Crystal & Space group & System & Functional & Remark & Result & experiment \\
\hline
Sn4S5Se3 & - & sheet, +1% uniaxial strain in its plane, at right angles to a shortest lattice vector, other dimensions held & LDA & doubtful & EA 5.4 eV & - \\
orthorhombic VTi$_3$Si$_4$ & Pmmm & -0.5% biaxial strain in the (001) plane & GGA-PBEsol & - & cell volume per atom 14 A^3/atom & - \\
BaSrCo2F8 & P21/m & - & PBE+U & - & a-axis length 7.859 Å; b-axis lattice constant 5.831 Å; c-axis length 8.276 Å; β angle of the conventional unit cell 105.5 degrees & - \\
Co2NiSi6 & P-3m1 & - & r2SCAN+rVV10 & - & N(E) within ~0.2 eV of E$_F$ 0.206 states/eV per atom & - \\
W4Se7Te & P3m1 & +1% biaxial strain in the (0001) plane & PBE+D3(BJ) & - & electron effective mass m* 0.53 mₑ & - \\
CdZnS2 & P-4m2 & - & r²SCAN & - & electron effective mass m* 0.17 mₑ & - \\
orthorhombic IrCo$_3$ & Cmc2$_1$ & -0.8% biaxial strain in the (001) plane & PET-OMat-S (machine-learned potential) & - & strain energy per atom 1.742 meV atom⁻¹; average in-plane stress (σ$_{xx}$ + σ$_{yy}$)/2 (tensile > 0) -2.916 GPa & - \\
spinel ZnGa$_2$O$_4$ & Fd$\bar{3}$m & +1% uniaxial strain along [111] & MACE-MPA-0 (machine-learned potential) & - & strain energy per atom 0.845 meV atom⁻¹; uniaxial stress (tension positive) 2.502 GPa & - \\
tetragonal Na$_2$HgO$_2$ & I4/mmm & - & WC & doubtful & hole conductivity effective mass (directional harmonic mean) 1.905 mₑ & - \\
triclinic Nb$_4$As$_3$P & P1 & P1 order with 38% unlike pairs & r2SCAN+D3(BJ)-ATM & - & calculated E$_{gap}$ 0.0 eV & - \\
In2AlP2As & P3m1 & - & GGA-PBEsol & - & C$_{13}$ 38.59 GPa; C$_{33}$ 131.0 GPa; C$_{44}$ 29.69 GPa & - \\
rhombohedral SrHfC$_3$N$_6$ & R3 & - & LDA & doubtful & hole conductivity effective mass (directional harmonic mean) 1.832 mₑ & - \\
InAsSTe$_2$ & - & sheet & PET-OMAD-S (machine-learned potential) & - & formation energy per atom -0.1 eV per atom & - \\
orthorhombic Ti$_3$TaIrCu$_5$ & Amm2 & at 8 GPa & r²SCAN & - & a-axis length 4.379 Å; b-axis lattice constant 4.374 Å; c-axis length 13.99 Å; density 10.34 g/cm3; average nearest-neighbor distance ⟨d$_{NN}$⟩ 2.556 Å; average distance from the Ta site to its 14 nearest neighbors 2.797 Å & - \\
BN & - & sheet, +1.6% biaxial strain in its plane & GGA-PBEsol & - & EA 1.4 eV & - \\
hexagonal W$_6$ZnSiSe$_6$ & P$\bar{6}$ & +1.5% uniaxial strain along [0001] & GGA-PBE & - & a-axis length 8.247 Å; c-axis length 4.665 Å; density 10.10 g/cm3; average nearest-neighbor distance ⟨d$_{NN}$⟩ 2.663 Å; d$_{min}$(W–first shell) 2.591 Å; longest center-to-vertex distance in the W coordination polyhedron 2.813 Å & - \\
trigonal Zr$_2$WMoS$_8$ & P3m1 & +1.5% uniaxial strain along [1-100] & PBE+D3(BJ) & - & a-axis length 3.367 Å; c-axis length 24.09 Å; density 5.099 g/cm3; average nearest-neighbor distance ⟨d$_{NN}$⟩ 2.485 Å; d$_{min}$(S–first shell) 2.442 Å; longest center-to-vertex distance in the S coordination polyhedron 2.533 Å & - \\
rhombohedral ZrSi$_3$C$_2$Ge$_2$ & R3m & - & LDA & - & cell volume per atom 15 A^3/atom & - \\
hexagonal CoTaS$_4$ & P$\bar{6}$m2 & at 0.5 GPa & GGA-PBEsol & - & N(E) within ~0.2 eV of E$_F$ 0.726 states/eV per atom & - \\
ZrGeO4 & Pmn21 & - & GGA-PBE & - & calculated E$_{gap}$ 1.8 eV & - \\
wurtzite AlN & P63mc & - & GGA-PBEsol & - & incompressibility 202 GPa & bulk modulus = 210.1 GPa (wurtzite, Brillouin scattering) \\
Ta2NbN3 & P3 & -0.8% uniaxial strain along [11-20] & SevenNet-0 (machine-learned potential) & - & strain energy per atom 0.376 meV atom⁻¹; uniaxial stress (tension positive) -1.257 GPa & - \\
rhombohedral Li$_4$Cl$_3$Br & R$\bar{3}$m & at 8 GPa & r2SCAN+rVV10 & - & calculated direct band gap 6.250 eV & - \\
orthorhombic Cu$_3$Ag$_3$Sn$_2$ & Pmm2 & -1% biaxial strain in the (001) plane & PET-OMAD-S (machine-learned potential) & - & cell volume per atom 16 A^3/atom & - \\